{"formula": "CsK5B12O20Br2", "sg": "Pm", "case": "(20-1) surface", "xc": "DFT-r2SCAN", "surface energy σ [J m⁻²]": 0.66}